When B5P2As2Sb (Imm2, orthorhombic) is calculated with GFN1-xTB (tight binding), the volume per atom is 13.2 Å³/atom.